Calculated properties

With DD-PBE0 on HSE06 geometries, we obtain for Co on La's site in hexagonal La2O3 (P-3m1) (charge 0, spin 2, about Cs symmetry) a net spin on all the Co atoms of 3.09 electrons, a net spin on all the La atoms of 0.03 electrons and a net spin on all the O atoms of 0.88 electrons. With PBEsol on HSE06 geometries, we obtain for a Co-for-Hf substitution (CoHf) in zircon-type HfSiO4 (charge 0, spin 5/2, about Cs symmetry) a net spin on all the Co atoms of 3.07 electrons, a net spin on all the Hf atoms of 0.01 electrons, a net spin on all the O atoms of 1.89 electrons and a net spin on all the Si atoms of 0.03 electrons.